Simulation summary

crystal; symmetry; case; functional; remark; result
HfSeO; -; sheet, ε_biax = +0.5% in plane; CHGNet 0.3.0+D3(BJ) (machine-learned potential); -; minimum optical phonon frequency ω_min at the Γ point (imaginary modes negative) 143.4 1/cm
ScRe2SiC; Cmcm; on the lattice of YRe2SiC; PBE; -; DOS within ~0.2 eV of EF 0.477 states/eV per atom
monoclinic Sc3BAlN5; Cm; -; PET-OMAD-S (machine-learned potential); -; V/N 10 Å3/atom
orthorhombic YScInN3; Imm2; [001], [100] shear strain component = +1.8%; PBEsol; without LO-TO splitting; ω_max(Γ) 536 1/cm
tetragonal Cu2Mn2AsSb; P4mm; uniaxial strain ∥ [001]: +2.4%; PBE; not the ground state; magnetization M 1.2 Bohr magnetons per atom
monoclinic MgCd4Zn3O8; Pm; uniaxial strain ∥ [001]: -1.2%; r2SCAN; -; CBM effective mass 0.15 mₑ
monoclinic Ga3YN4; Cm; -; r2SCAN; -; ΔEf -0.8 eV per atom
orthorhombic AsNbO4; Pna21; -; revPBE; -; calculated minimum direct band gap 2.765 eV
orthorhombic AlB5N3P3; Amm2; under 1.5 GPa pressure; PBE+D3(BJ); -; "unit-cell parameter a 6.106 Å; b 2.781 Å; unit-cell parameter c 16.10 Å; volumetric mass density 2.624 g/cc; mean NN distance 1.613 Å; shortest P nearest-neighbour distance 1.757 Å"
rhombohedral CdGeAs2; R3m; under 12 GPa pressure; PBE+D3(BJ); -; "DOS within ~0.2 eV of EF 0.271 states/eV per atom; mean magnitude of the group velocity on the Fermi surface 4.712 10⁵ m/s"
HfGeO4; I41/a; -; SevenNet-l3i5 (machine-learned potential); -; ΔEf -2.6 eV per atom
cubic PbHfO3; Pm-3m; -; r2SCAN; -; CBM effective mass 0.29 mₑ